crystal	space group	system	theory	density of states within about 0.4 eV of the Fermi level [states/eV per atom]
tetragonal InMg2SrGe	I4mm, No. 107	v_Sr×, 25-atom simulation cell	HISS	0.218